Simulation summary

We ran harmonic transition-state theory on RPBE//rev-vdW-DF2 on cyclo[C(C)CHCHC(CC)CHCH]_ad → CHCHC(CC)CHCHCC_ad on the (0001) surface of Ru and found that its lg(k_fwd/s⁻¹) at 200 °C is 0.8, its lg(k_fwd/s⁻¹) at 300 °C is 3.1, its lg(k_fwd/s⁻¹) at 400 °C is 4.7 and its log10 of the reverse rate constant in s⁻¹ at 300 °C is 7.1.